First-principles data

Crystal; Space group; Functional; Remark; Result
CsRb2CrO4; I-42m; r2SCAN+U; -; "principal EFG component Vzz at the O site 3.82 ×10²¹ V/m²; O-site field-gradient asymmetry parameter 0.68; unsigned quadrupole coupling constant (QCC) of O 2.37 MHz; highest NQR transition frequency for O 0.660 MHz"
C10H12Nd2O14; P-1; HSE; 4f levels left out; calculated lowest direct bandgap 5.48 eV